Calculated properties

* O$_{4}$RuTi (I4$_{1}$md, tetragonal): GGA-PBEsol density of states within about 0.4 eV of the Fermi energy 0.464 states/eV per atom, G$_{VRH}$ 97.78 GPa, E$_{Hill}$ 260.1 GPa, elastic stiffness constant C$_{11}$ 522.4 GPa, elastic stiffness constant C$_{12}$ 51.74 GPa, elastic stiffness constant C$_{13}$ 205.5 GPa
* GeMoSi (I4mm, tetragonal), V$_\text{Mo}$[0] defect, supercell size: 27 atoms: GGA-PBEsol density of states within about 0.4 eV of the Fermi energy 0.183 states/eV per atom
* S$_{4}$SeSi$_{2}$Sn$_{2}$Te$_{3}$, sheet: GGA-PBE density of states within about 0.4 eV of the Fermi energy 0.267 states/eV per atom, ΔE$_{mix}$ vs. isostructural 2D SnSiS$_{2}$Se$_{2}$ and 2D SnSiS$_{2}$Te$_{2}$ -0.596 meV/atom
* AlB$_{4}$Mg (Immm, orthorhombic), Cd$_\text{Al}$ defect, 1 out of 4: GGA-PBEsol density of states within about 0.4 eV of the Fermi energy 0.169 states/eV per atom
* Ge$_{3}$Sn (P3m1, trigonal), Ge$_\text{Sn}$[0] defect (site 1 of 2), supercell size: 32 atoms: LDA (remark: doubtful) density of states within about 0.4 eV of the Fermi energy 0.137 states/eV per atom
* InAlAsSb (R3m): r2SCAN+D3(BJ) density of states within about 0.4 eV of the Fermi energy 0.032 states/eV per atom
* ZrTiN2 (R-3m), B substituting for N (next to 3 Ti and 3 Zr), 1 in 16: GGA-PBE density of states within about 0.4 eV of the Fermi energy 0.365 states/eV per atom
* C$_{5}$Ta$_{2}$Zr$_{3}$ (R-3m, rhombohedral): GGA-PBE density of states within about 0.4 eV of the Fermi energy 0.266 states/eV per atom
* CuO (P4$_{2}$/mmc, tetragonal), V$_\text{O}$[0] defect, supercell size: 32 atoms: GGA-PBE density of states within about 0.4 eV of the Fermi energy 0.566 states/eV per atom
* WHf3Se8 (Pmm2), S substituting for Se (site 2 of 4), 1 in 16: r2SCAN+D3(BJ) density of states within about 0.4 eV of the Fermi energy 0.325 states/eV per atom
* PdAu (R-3m), under +0.8% of biaxial strain in the (0001) plane ({111} on the underlying cubic axes): WC density of states within about 0.4 eV of the Fermi energy 0.636 states/eV per atom
* Ge$_{2}$SiSn (R3m, rhombohedral): revPBE density of states within about 0.4 eV of the Fermi energy 0.058 states/eV per atom
* Nb2CN (Imm2), S substituting for N, 25% S: GGA-PBEsol density of states within about 0.4 eV of the Fermi energy 0.450 states/eV per atom
* CN$_{2}$Ti$_{3}$ (P-3m1, trigonal), Sn$_\text{Ti}$ defect (next to 6 N), 1 out of 12: r²SCAN density of states within about 0.4 eV of the Fermi energy 0.389 states/eV per atom
* Li$_{11}$Mg (P-6m2, hexagonal): GGA-PBEsol density of states within about 0.4 eV of the Fermi energy 0.451 states/eV per atom
* Ge$_{2}$HfSi$_{2}$Ti (F222, orthorhombic), V$_\text{Si}$[0] defect, supercell size: 36 atoms: rev-vdW-DF2 density of states within about 0.4 eV of the Fermi energy 0.448 states/eV per atom
* CGeSi6 (P3m1), In substituting for Ge, 1 in 4: GFN1-xTB (tight binding) density of states within about 0.4 eV of the Fermi energy 0.242 states/eV per atom
* WMoAl10 (P312), neutral Al vacancy (site 2 of 5), 36-atom cell: GGA-PBE (remark: doubtful: the average over energy may be far from the value at the Fermi level itself, and can even change the other way) density of states within about 0.4 eV of the Fermi energy 0.271 states/eV per atom
* CoNi3Si4 (Pm), neutral Ni vacancy (site 1 of 3), 32-atom cell: GGA-PBE density of states within about 0.4 eV of the Fermi energy 0.288 states/eV per atom
* C$_{2}$CrTi (R-3m, rhombohedral), V$_\text{Ti}$[0] defect, supercell size: 28 atoms: GGA-PBEsol density of states within about 0.4 eV of the Fermi energy 0.490 states/eV per atom
* PdPt$_{2}$Si$_{4}$Ti (Pm, monoclinic), Sb$_\text{Si}$ defect (site 1 of 4), 25% Sb-doped: LAK density of states within about 0.4 eV of the Fermi energy 0.511 states/eV per atom
* HfN$_{6}$Ti$_{3}$Zr$_{2}$ (C2/m, monoclinic): GGA-PBEsol density of states within about 0.4 eV of the Fermi energy 0.377 states/eV per atom
* As$_{2}$CuY (P4/nmm, tetragonal), V$_\text{Y}$[0] defect, supercell size: 32 atoms: r²SCAN density of states within about 0.4 eV of the Fermi energy 0.333 states/eV per atom
* Ge, As$_\text{Ge}$ defect, 1 out of 32: LDA density of states within about 0.4 eV of the Fermi energy 0.188 states/eV per atom